Computed values

Crystal; Case; Functional; Remark; Result
an interstitial N2 molecule in amorphous Ga-Zn oxide (Ga:Zn = 1:5); Fermi level at the conduction band minimum, against N2 gas; HISS; "a learned potential made the glass; not checked against measurements; without dispersion"; standard deviation among sites neighboring voids of the formation energy of the defect with charge 0 0.38 eV
interstitial O2 molecule in amorphous In-Ga-Zn oxide (In:Ga:Zn = 2:1:3); Fermi level at the bottom of the conduction band, with O2 gas as the reference state; HSE06; "a learned potential made the glass; not checked against measurements, and a related check on crystals missed; without dispersion"; standard deviation among sites neighboring voids of the formation energy of the defect with charge -1 0.35 eV